Computed values

r2SCAN run on bare bixbyite In2O3(111), recoil ejection of O from the surface, O on top of the slab, bound to the surface by 3 O-In bonds, kicked 25° off the outward normal along a random unobstructed azimuth, 1.78 nm² lateral cell, 0 K (remark: on a coarse k-mesh that may miss the band edges) finished: theoretical band gap of the slab (before the kick) = 1.41 eV